compound; space group; method; density ρ [g/cc]; energy relative to competing phases [meV atom⁻¹]; cohesive energy [eV atom⁻¹]; N(E_F) [per eV per atom]
BNb4; #166; r2SCAN; 7.87; 265; 6.48; 0.79